Computed values

## H interstitial in 3:1:2 (In:W:Zn) amorphous In-W-Zn oxide, E_F at the CBM, referenced to ½H2
HSE06 (relaxed in HSE06) results
remark: a learned potential made the glass; not checked against measurements; single trapped electrons weren't searched, and may be lower in hybrids
sample-to-sample standard deviation of the lowest-energy-site formation energy, charge state +1: 0.20 eV
between-sample standard deviation of the formation energy at the energetically most favorable site for charge -1, with the -1 state restricted to the hydride: 0.18 eV